Computed values

PBE0-D3(BJ) predicts that gaseous [BCl2(NMe2)]2 has a B-Cl bond distance, center to ligand of 1.819 Å, a B-N bond distance, center to ligand of 1.610 Å, an intrinsic atomic orbital charge on the central B of 0.21 e, a q_Bader(B), central atom of 2.09 e and a spacing between the two central atoms of 2.210 Å.

ωB97X-D3(BJ) gives the TS of the ligand exchange BCl3(g) + BH3(g) → BHCl2(g) + BH2Cl(g) (2-step reaction in the singlet state, step 2) a length of the B–Cl bond that is cleaved in the reaction of 2.65 Å, a Mayer bond order of the B–Cl bond broken in the reaction of 0.18, a length of the B–H bond that is cleaved in the reaction of 1.64 Å, a Mayer bond order of the B–H bond broken in the reaction of 0.24, a separation of the boron and hydrogen atoms between which the reaction forms a bond of 1.22 Å and a Mayer bond index of the B-H bond that the reaction creates of 0.73.

PBE0-D3(BJ) gives gaseous BCl2(NiPr2) a B-Cl bond distance, center to ligand of 1.777 Å, a B-N bond distance, center to ligand of 1.388 Å, an intrinsic atomic orbital charge on the central B of 0.20 e and a q_Bader(B), central atom of 2.11 e.

ωB97X-D3(BJ) predicts that gaseous BCl2(OtBu)⁺ (doublet, cation of: (tert-butoxy)dichloroborane) has a boron–chlorine distance (centre to ligand) of 1.710 Å, a B–O separation of 1.424 Å, a θ(Cl–B–Cl) of 126 °, a min ∠Cl-B-O of 116 ° and a maximum bond angle θ(Cl-B-O) of 118 °.